Computed values

When an O atom (neighbours Ga at 1.84 Å (which has 4 O), Ga at 1.86 Å (3 O), In at 2.30 Å (6 O); 2.48 Å from the defect) at an O vacancy (charge +1; the missing O was bonded to 2 Ga and 3 Zn; nearest metals Ga at 1.6 Å, Zn at 2.3 Å, Zn at 2.4 Å, Ga at 2.4 Å and Zn at 2.4 Å) in low-density non-crystalline InGaZnO₄ (mass density 5.53 g/cm³) is calculated with HSE06 on r²SCAN geometries (remark: not checked against measurements; a learned potential made the glass; this form is never the stable one in HSE06), the isotropic ¹⁷O hyperfine coupling is -61.0 MHz, the principal ¹⁷O hyperfine value (smallest in size) is -47.9 MHz, the principal ¹⁷O hyperfine value (middle in size) is -48.6 MHz and the principal ¹⁷O hyperfine value (largest in size) is -86.5 MHz.

When a supported W_6 cluster on bare m-HfO₂(-111) (lowest-energy structure found, unreacted with the surface) is calculated with HSE06+D3(BJ)//r²SCAN+rVV10 (remark: the same calculation in r2SCAN+rVV10 missed its lab check; the program warned about an electronic state), the binding energy per atom against free atoms (positive if bound) is 5.28 eV.

When TiO₂:La,H (rutile, 1 La_Ti + 1 H_i in 8 f.u.) (lowest-energy configuration found, relaxed to zero stress, space group P1, ideal rutile axes with a ≤ b, single domain at 0 K and constant strain) is calculated with LDA (remark: the same calculation in r2SCAN+rVV10 missed its lab check; the rutile cell is partly reconstructed; undoped rutile TiO2 comes out much too soft), the mean static permittivity is 35.9, the static permittivity along a is 30.0, the static permittivity along b is 30.6 and the static permittivity along c is 47.1.

We ran ωB97M-V/SMD//B3LYP-D4 with no outer waters on aqueous-phase [NbO(OH)(H₂O)₄]2+ (S = 0 state in a distorted octahedral environment) and found that its intrinsic atomic orbital charge on Nb is 1.89 e, its intrinsic atomic orbital charge on the hydroxide ligand is -0.28 e, its mean intrinsic atomic orbital charge per water ligand is 0.23 e, its intrinsic atomic orbital charge on the oxo ligand is -0.55 e and its intrinsic atomic orbital charge on the most positive H is 0.468 e.

We ran transition-state theory on r²SCAN+rVV10 on the reaction CH2* → CH* + H* (decomposition of an adsorbed fragment; the group's H moves to a surface Si atom that is two bonds from its site) bridging the two atoms of one dimer (Si and Si) on otherwise adsorbate-free Si(001)-(2×1) (lateral cell area of 2.36 nm²) (remark: this method missed its lab check on barriers) and found that its log10 of the rate constant of crossing the barrier in s⁻¹ (400 °C) is -2.9, its log10 of the rate constant of crossing the barrier in s⁻¹ (600 °C) is 0.8, its log10 of the rate constant of crossing the barrier in s⁻¹ (800 °C) is 3.1 and its log10 of the rate constant of crossing the barrier in s⁻¹ (1000 °C) is 4.8.

We ran HSE06 on an interstitial H atom in 4H-silicon carbide (net magnetization 0 μB (q = +1), 1 μB (q = 0)) (remark: one charge is never the lowest (negative U); one vibration describes it poorly; such values missed their lab check) and found that its Huang Rhys factor (charge +1, from the geometry of charge 0) is 16, its effective phonon energy (charge +1, along the +1/0 configuration coordinate) is 160 meV and its effective phonon energy (charge 0, along the +1/0 configuration coordinate) is 75 meV.

When the gas-phase reaction Hf(CH3O)(MeCp)2(CH3) → Hf(HCHO)(MeCp)2 + CH4 is calculated with r²SCAN+rVV10//PBE0-D3(BJ) (remark: the same calculation in ωB97M-V missed its lab check on main-group barriers), the activation enthalpy at 298 K (one step) is 139.1 kJ/mol.

We ran PBE0-D3(BJ) on r²SCAN+rVV10 geometries on the reaction Si-O + HF → Si-F + H-O of one molecule with one Si-O bond in PSG with a cation fraction P/(P + Si) of 1/9 (model Si₃₂P₄O₇₄) (a single typical 1.61 Å bond between the attacked Si (bound to 4 O) and the leaving O (bound to 2 Si, bond angle 162°)) (remark: the same calculation in r2SCAN+rVV10 missed its lab check on reaction energies; the glass is a bond-switching model) and found that its reaction energy (from the free gas and the empty glass, negative if favourable) is -0.06 eV.